First-principles data

Task: estimate the r2SCAN+U result for the (012) face of orthorhombic CaFeO(AsO4) (space group P2_12_12_1) (remark: may be polar).
Answer: γ_surf 0.8 J m-2

Q: What does r²SCAN give for the (210) surface of CoSe2 (space group Pbca)?
A: The γ_surf is 0.6 J m-2.